BKS (force field) predicts that O₂Si (space group P6₄22, no. 181) (+1.5% uniaxial strain parallel to [1-100]) has an energy relative to the unstrained cell of 1.309 meV/atom and a uniaxial stress, positive in tension of 2.058 GPa.